crystal; space group; system; theory; formation enthalpy [eV atom⁻¹]; experiment
Co4LiMo2N8Zn; P-42m, #111; -; r2SCAN meta-GGA; -0.18; -
Cu3NiO6; P21/c, #14; -; r2SCAN+U; -0.68; -
Cu4FeS4; I-42m, #121; -; r2SCAN meta-GGA; -0.39; -
Au2NiPd2; C2/m, #12; -; r2SCAN meta-GGA; -0.01; -
Na2Mg6(CO3)7; P321; -; HSE06 hybrid DFT; -2.05; -
GeNbO4; P1, #1; -; r2SCAN meta-GGA; -2.32; -
CdBe2O3; Pca21; -; r2SCAN meta-GGA; -2.35; -
AlCa3Sb4Sc; Pbam, #55; -; r2SCAN meta-GGA; -0.94; -
MoO6SbSc; P-1, #2; -; r2SCAN+rVV10; -2.43; -
C2Sr; Cmcm, #63; -; r2SCAN meta-GGA; 0.02; C2Sr (tetragonal, I4/mmm): formation enthalpy = -84.5 kJ/mol (298 K)
ZnGa2TiO6; C2/m; no spin; r2SCAN meta-GGA; -2.33; -
In4Ni2O9; Cmcm, #63; -; r2SCAN+U; -1.50; -
O6Rh3Sc; P21/c, #14; spin polarisation off; r2SCAN meta-GGA; -1.62; -
Zn3TiO5; Pmn21; -; r2SCAN meta-GGA; -2.17; -
Ge5Pt5Ta4; P212121, #19; -; r2SCAN meta-GGA; -0.45; -
La2Te3; Pnma, #62; spin polarisation off; r2SCAN+rVV10; -1.88; La2Te3 (I-43d): formation enthalpy = -724 kJ/mol (298 K)
BO6PdTa; P2/c, #13; -; r2SCAN meta-GGA; -2.06; -
O3Rh2; Immm, #71; -; r2SCAN meta-GGA; -0.69; O3Rh2 (phase not stated): formation enthalpy = -91.5 kcal/mol (298 K)
tetragonal BaC2; I4/mmm, #139; -; r2SCAN meta-GGA; -0.09; formation enthalpy = -74.057 kJ/mol (298 K)
ZrRu2O6; P21/c; -; r2SCAN meta-GGA; -1.99; -
AgBaMoP3; C2221, #20; -; r2SCAN meta-GGA; -0.51; -
Ga2N3Sc; R3m, #160; -; r2SCAN meta-GGA; -1.02; -
Co4V; I4/m, #87; -; r2SCAN meta-GGA; -0.02; -
CrGaGeS5; Pnma, #62; -; r2SCAN+rVV10; -0.70; -